Simulation summary

Task: estimate the HSE06 result for Ca2SnO4 (Pbam) ((001) in-plane biaxial strain of +3%).
Answer: longest Ca–X distance (X = first-shell neighbor) 2.859 Å and strain perpendicular to the (001) plane -1.419 %

Task: estimate the MACE-MPA-0 (machine-learned potential) result for Co7Cu (Fm-3m).
Answer: atomic volume 11 Å³/atom

Q: What does r2SCAN give for RaBe2P2 (I4/mmm)?
A: The atomic volume is 19 Å³/atom.

Task: estimate the r2SCAN result for kesterite Cu2ZnGeS4 ((110) in-plane biaxial strain of +3%).
Answer: atomic volume 19 Å³/atom